Calculations on AgLiF2 (R-3m) (-1% uniaxial strain parallel to [1-100]) with GGA-PBE (remark: without LO-TO splitting) yield a maximum zone-center phonon frequency (no LO-TO splitting) of 459 1/cm.